## a-InGaZnO4 model prepared by cooling at 270 K/ps, Ga atom (bonded to 4 O; 3.41 Å from the defect) at an O vacancy (charge 0; the missing O was bonded to 1 In, 1 Ga and 2 Zn; nearest metals Ga at 1.7 Å, In at 1.8 Å, Zn at 2.5 Å, Zn at 2.6 Å and Ga at 3.4 Å)
r2SCAN results
remark: such values missed their lab check; a learned potential made the glass
C_Q (e²qQ/h) of ⁷¹Ga: -9.8 MHz
quadrupolar asymmetry: 0.76